{"formula": "monoclinic TiZr2HfSi4", "sg": "Pm", "case": "W substitutional on Zr (site 1 of 2), sublattice concentration 1/8", "xc": "r²SCAN", "density of states within about 0.4 eV of the Fermi energy [states/eV per atom]": 0.339}
{"formula": "orthorhombic SnSi2Ge3", "sg": "Pmn2_1", "xc": "HSE06", "calculated electronic band gap [eV]": 0.55}
{"formula": "orthorhombic B3P2N", "sg": "Cmcm", "case": "two-dimensional structure, number of layers: 1", "xc": "HSE06", "calculated electronic band gap [eV]": 1.53}
{"formula": "monoclinic Al7Cu", "sg": "P2/m", "case": "Sn substitutional on Al (site 2 of 5), sublattice concentration 1/28", "xc": "PBE+D3(BJ)", "density of states within about 0.4 eV of the Fermi energy [states/eV per atom]": 0.397}
{"formula": "L11 CuPt", "sg": "R-3m", "case": "neutral Pt monovacancy, supercell of 32 atoms, under copper-rich conditions", "xc": "GGA-PBEsol", "E_form [eV]": 1.72}
{"formula": "InS", "sg": "P63/mmc", "case": "sheet, 2 layers", "xc": "RPBE+D3(BJ)", "E_vac − E_CBM [eV]": 4.72}
{"formula": "orthorhombic FeS2(001)", "case": "8.5-Å-thick slab", "xc": "LDA", "remark": "doubtful", "work function Φ [eV]": 5.29}
{"formula": "HfMoN2", "sg": "P-6m2", "case": "neutral Hf vacancy, 32-atom cell, from the pure elements", "xc": "GGA-PBE", "remark": "doubtful: it includes the strain energy of another functional's geometry", "E_form [eV]": 3.12}
{"formula": "PtNi3", "case": "(111) film, about 8 Å thick, with Ge for the outermost Pt", "xc": "GGA-PBEsol", "density of states within about 0.2 eV of the Fermi energy [states/eV per atom]": 1.585, "spin polarisation in the vicinity of the Fermi level [%]": -56.31, "maximum spin magnetic moment on a single atom [Bohr magnetons]": 0.476}
{"formula": "trigonal CdZn2Hg3S3Se3(10-10)", "sg": "P31m", "case": "18.5-Å-thick slab", "xc": "GGA-PBEsol", "surface energy γ [J/m2]": 0.26}
{"formula": "tetragonal Ru2TiTa(110)", "sg": "P4/mmm", "case": "6.5-Å-thick slab", "xc": "PW91", "calculated electronic band gap [eV]": 0.00}
{"formula": "YCo5", "sg": "P6/mmm", "xc": "LDA", "net magnetic moment μ [μB/atom]": 1.17, "experimental value": "saturation moment per atom 1.37 μB (CaCu5 type, 1.4 K)"}